Computed values

Crystal	Space group	Functional	Shear modulus (Hill average) [GPa]	Young's modulus (Hill average) [GPa]	Highest zone-centre vibration of the computed cell [cm⁻¹]	Energy of mixing from CoSnO3 and CdSnO3 in the R-3 structure [meV/atom]	Poisson's ratio (Hill average)	Longitudinal speed of sound in a polycrystal [km/s]
CdCoSn2O6	R3, No. 146	SevenNet-0 (machine-learned potential)	39.31	107.7	588.1	14.19	0.370	5.360